Calculated properties

Q: What does r²SCAN (our DFT code, unrelaxed) give for B for Si in plane 2 (site 2, with 4 Si as neighbours) at a contact of amorphous Ti0.50Si0.50 on Si, sample 10?
A: The energy of segregation from the bulk is -0.43 eV and the ΔΦ$_{Bn}$ is 0.410 eV.

Task: estimate the r²SCAN (our DFT code, on a learned potential's structure, mesh ang: 28, transmission mesh ang: 130) result for the Ru (31$\bar{4}$0) grain boundary (structure 2) with substitutional O at the loose site.
Answer: specific grain boundary resistance 1.105 fΩ m²

Q: What does HSE06 (VASP, on relaxed structures, arrangements: 3) give for Ga moving along the O-Si⁴⁺-O linkage at the boundary of SiO$_{2}$ with (110)-oriented silicon (structure E, system charge +1, around site 30, 169° and 150° Si-O-Si bridges)?
A: The form. energy (ref. atom in c-Si and same-charge host) is 2.21 eV.

Q: What does HSE06 + SOC give for substitutional As on the Si site (site 1, 4 Ti and 3 Ge neighbors) in the amorphous Ti$_{0.62}$(Si,Ge)0.38 contact film on Si$_{0.5}$Ge$_{0.5}$ (sample 3)?
A: The energy of segregation from the bulk is -1.31 eV and the ΔΦ$_{Bn}$ is -0.075 eV.